r2SCAN+rVV10 gives C10H14N2O4 (space group P-1) a H–O nearest-neighbor distance of 0.99 Å, a H–N nearest-neighbor distance of 1.02 Å, a C–H nearest-neighbor distance of 1.08 Å, a C–O nearest-neighbor distance of 1.26 Å and a C–N nearest-neighbor distance of 1.32 Å. r²SCAN predicts that InPt$_7$B$_2$ (space group No. 21) has a Pt–B nearest-neighbor distance of 2.12 Å and a Pt–In nearest-neighbor distance of 2.78 Å.